Calculated properties

Br1 Mo1 P1 (R3m, no. 160), freestanding sheet, 1 layer by PBE+D3(BJ) → E_f -0.13 eV per atom